DFT results

Within rev-vdW-DF2, cyclo[C(CH3)(CHC(CH3)(O))OSi] adsorbed on Rh(100) is found to have a net Bader charge on the adsorbate of 0.32 e, a work function change on adsorption (one adsorbate per 1.16 nm²) of -0.45 eV and a highest harmonic wavenumber of the adsorbate of 3044 cm-1.
Within rev-vdW-DF2, MoO2Br2 adsorbed on Mo(110) precovered with 14.3 Al per nm² (1.12 nm² cell) (remark: an adsorbed state may be short-lived; it may split as it lands) is found to have a net Bader charge on the adsorbate of -3.73 e, a work function change on adsorption of -0.01 eV and a highest harmonic wavenumber of the adsorbate of 590 cm-1.
Within rev-vdW-DF2, H on NiSi2(111), Si-terminated and precovered with 13.0 Si adatoms/nm² (1.15 nm² surface supercell) is found to have a net Bader charge on the adsorbate of -0.61 e, a work function change on adsorption of -0.07 eV and a highest harmonic wavenumber of the adsorbate of 2050 cm-1.
adsorbed CH2 on Ru(0001) with preadsorbed C2H5 at 5.9 per nm² (1.02 nm² surface supercell) was studied in rev-vdW-DF2 (remark: the layer rearranges into a higher form than its reference, and a lower one may exist), where its net Bader charge on the adsorbate equals -0.47 e, its work function change on adsorption equals 0.05 eV and its highest harmonic wavenumber of the adsorbate equals 2915 cm-1.
Within rev-vdW-DF2, adsorbed CH3 on Ir(211) with preadsorbed CH2CHCH2 at 1.8 per nm² (1.09 nm² surface supercell) is found to have a net Bader charge on the adsorbate of -0.19 e, a work function change on adsorption of -0.07 eV and a highest harmonic wavenumber of the adsorbate of 3017 cm-1.